First-principles data

[DFT-PBEsol] TaN (P63/mmc), on the lattice of MoN: average nearest-neighbor distance = 2.156 Å, average distance from the Ta site to its 6 nearest neighbors = 2.156 Å
[PBE+U] Rb2KVF6 (Fm-3m): net magnetic moment μ = 0.20 μ_B/atom
[DFT-r2SCAN] cubic BaMoO3: density of states N(E) averaged over approximately EF ± 0.2 eV = 0.392 states/eV per atom
[DFT-PBE] In3GaP4 (P-4m2), -1.6% biaxial strain in the (001) plane: lowest zone-center optical phonon frequency (negative if imaginary) = 56.83 cm-1
[SevenNet-0 (machine-learned potential)] Sc3GaO6 (R-3): atomic volume = 11.5 A^3/atom
[DFT-PBE] HgGaSSe, 2D sheet: density of states N(E) averaged over approximately EF ± 0.2 eV = 0.363 states/eV per atom
[DFT-PBEsol] PbMg4SeTe4 (R3m): formation enthalpy = -0.73 eV atom⁻¹
[PBE+D3(BJ)] Fe4STe3 (I4mm), at 6 GPa: density of states N(E) averaged over approximately EF ± 0.2 eV = 0.659 states/eV per atom, near-EF spin polarization = 6.00 %, largest atomic spin magnetic moment = 1.828 μ_B
[DFT-PBEsol] Al3P2As (P3m1): mh* (harmonic average over directions) = 0.307 mₑ, Hill shear modulus = 43.63 GPa, Young's modulus (Voigt–Reuss–Hill average) = 111.1 GPa, stiffness matrix element C11 = 148.7 GPa, stiffness matrix element C12 = 52.95 GPa
[DFT-PBE] GaB3N2P2 (P3m1): density of states N(E) averaged over approximately EF ± 0.2 eV = 0.181 states/eV per atom
[DFT-PBEsol] ε-FeSi: atomic volume = 10.7 A^3/atom
[PBE+D3(BJ)] AlBN2 (P-6m2) (remark: doubtful): unit-cell parameter c = 6.212 Å